Simulation summary

1. tetracalcium trialuminate (space group I-43m): r²SCAN ρ_calc 2.59 g/cm^3, energy above the convex hull of competing phases 38 meV atom⁻¹, E_coh per atom 6.19 eV per atom [measured: density = 2.5 g/cm³ (sodalite type, single crystal, directly measured density)]
2. (111) CoIn2 surface (space group Fddd), non-spin-polarized: GGA-PBEsol electron work function 4.19 eV
3. RbLiCdTe2 (space group I-4m2): the RPA on the volume (on r2SCAN's orbitals) RPA equilibrium volume 31.51 Å³/atom
4. PuSn3 (space group Pm-3m): r²SCAN maximum local magnetic moment 5.26 μ_B, saturation magnetization 0.00 T, magnitude of the spin polarisation P at the Fermi energy 0.00 %, energy advantage of parallel spin alignment over the best alternative arrangement -76 meV per magnetic atom
5. Ba4N2HBr (space group R-3m): r²SCAN cell volume per atom 26.6 Å³/atom
6. Cu2InSe2S (space group Cmc2_1): r²SCAN net spin moment 0.00 μB per atom
7. AgZn2GaSe4 (space group I-42m): r²SCAN cell volume per atom 23.8 Å³/atom
8. Cu2C3N6H6Br2 (space group P2_1/m): HSE theoretical smallest direct gap 4.07 eV
9. Ba2PtB10 (space group Pbam): HSE theoretical energy band gap 0.15 eV
10. ordered Hg0.2Cd0.8Te (space group I-4): r2SCAN+rVV10 net spin moment 0.00 μB per atom
11. NaC6H3O4N2·2H2O (space group P-1): HSE theoretical smallest direct gap 4.35 eV
12. (110) ReCoBe surface (space group Imma): r²SCAN surface energy γ 3.39 J/m²
13. Ni4AlGe3 (space group R3), double counting: fixed, bands: pbesol, kelvin: 600: PBEsol+DMFT at 600 K with a fixed double counting DMFT magnetic-ion character of the band-edge states (lesser of the two edge values, 0 if there is no gap or a broad band defines it) 0.00 %
14. (310) ordered Hf0.8Ti0.2C surface (space group I4/m): r²SCAN electron work function 4.21 eV
15. distrontium rhodate (space group I4/mmm): r²SCAN modulus of rigidity 70 GPa, Young's modulus (Y) 180 GPa
16. CdZnTe2 (space group P-4m2): r2SCAN+rVV10 ρ_calc 5.76 g/cm^3, E_coh per atom 2.52 eV per atom
17. double perovskite tricalcium tungstate: r2SCAN+U net spin moment 0.00 μB per atom
18. K6Si2OS6 (space group P2_1/c): r²SCAN modulus of rigidity 14 GPa, Young's modulus (Y) 34 GPa
19. (110) Cr3Ge surface (space group Pm-3n), non-spin-polarized: GGA-PBEsol surface energy γ 3.10 J/m²
20. FeAl2O4 (space group I41/amd): r2SCAN+U net spin moment 0.00 μB per atom
21. Ti4CrGe3 (space group I4/mcm): r²SCAN net spin moment 0.00 μB per atom
22. stannite CuZn2GaSe4 (space group I-42m): r²SCAN modulus of rigidity 31 GPa, Young's modulus (Y) 81 GPa
23. Sc3RhO6 (space group R-3): r²SCAN formation energy from the elements -3.11 eV per atom
24. alpha-BaZn2As2 (space group Pnma): r2SCAN+rVV10 formation energy from the elements -0.85 eV per atom